{"formula": "Si diffusion along the (11-22)[1-100] symmetric tilt grain boundary in hcp Ru", "xc": "RPBE", "remark": "the same calculation in r2SCAN missed its lab check", "activation energy including any defect formation (along [1-100]) [eV]": 3.49, "activation energy including any defect formation (along [11-2-3]) [eV]": 3.30, "activation energy in the easiest direction minus the bulk's [eV]": -0.72, "activation energy in the easiest direction minus the bulk's, plus the segregation energy [eV]": -1.04}
{"formula": "Ga diffusion in fcc Rh (bulk)", "xc": "DFT-r2SCAN", "remark": "this method missed its lab check", "activation energy including any defect formation [eV]": 3.37}
{"formula": "Hf diffusion along the Ir(111)/Ti-terminated TiN(111) coincidence interface", "case": "surface cell ratio 16:13, misorientation 13.9°, ε1 = 0.8% and ε2 = 0.8% in TiN", "xc": "RPBE", "remark": "the same calculation in r2SCAN missed its lab check; an idealized interface; metastable, as the host can rebuild around the defect", "activation energy including any defect formation (along [-101]) [eV]": 3.38, "activation energy including any defect formation (along [1-21]) [eV]": 3.38, "activation energy in the easiest direction minus the bulk's [eV]": -0.53, "activation energy in the easiest direction minus the bulk's, plus the segregation energy [eV]": -0.51}
{"formula": "C diffusion along the Σ5 (001) twist grain boundary in bcc Mo", "xc": "DFT-r2SCAN", "remark": "this method missed its lab check", "activation energy including any defect formation (along [310]) [eV]": 1.94, "activation energy including any defect formation (along [-130]) [eV]": 1.94, "activation energy in the easiest direction minus the bulk's [eV]": 0.62, "activation energy in the easiest direction minus the bulk's, plus the segregation energy [eV]": -2.35}
{"formula": "Ge diffusion in fcc Ir (bulk)", "xc": "DFT-PBEsol", "remark": "the same calculation in r2SCAN missed its lab check", "activation energy including any defect formation [eV]": 3.87}
{"formula": "Mg diffusion along the Cu(111)/Ru(0001) coincidence interface", "case": "CSL-type match of 13:12 surface cells, in-plane rotation 16.1°, Ru strain -2.7% and -2.7%", "xc": "RPBE", "remark": "the same calculation in r2SCAN missed its lab check; an idealized interface", "activation energy including any defect formation (along [-101]) [eV]": 1.35, "activation energy including any defect formation (along [1-21]) [eV]": 1.35, "activation energy in the easiest direction minus the bulk's [eV]": -0.20, "activation energy in the easiest direction minus the bulk's, plus the segregation energy [eV]": -0.43}
{"formula": "Mn solute diffusion along the fcc-Cu Σ7 (321)/[-111] symmetric tilt GB", "xc": "RPBE", "remark": "the same calculation in r2SCAN missed its lab check", "activation energy including any defect formation (along [-111]) [eV]": 1.14, "activation energy including any defect formation (along [1-45]) [eV]": 1.14, "activation energy in the easiest direction minus the bulk's [eV]": -0.50, "activation energy in the easiest direction minus the bulk's, plus the segregation energy [eV]": -0.74}